According to vdW-DF2, Ta4AlC3 MAX phase has a lattice constant a of 3.152 Å and a lattice constant c of 25.079 Å. As measured, Ta4AlC3 (P63/mmc) has a = 3.1, c = 24.1 Å (α).